DFT results

Compound	Symmetry	System	Functional	Remark	Computed gap between the highest occupied and lowest unoccupied levels [eV]
Cu2CdSnTe4	I-42m	Ir substituting for Cd, 1 in 4	PBEsol	doubtful: the moment doesn't fit the electron count, so bands are partly filled on this k-mesh	0.000
Nb4AsP3	No. 6	neutral phosphorus vacancy (site 3 of 6), simulation box of 32 atoms	vdW-DF2	-	0.000
Ge2Bi3SbTe8	No. 1	neutral antisite tellurium on the bismuth sublattice (site 1 of 3), simulation box of 28 atoms	rev-vdW-DF2	-	0.000
Si5Ge3Sn2	No. 44	neutral antisite silicon on the germanium sublattice (site 3 of 3), simulation box of 30 atoms	LDA	-	0.000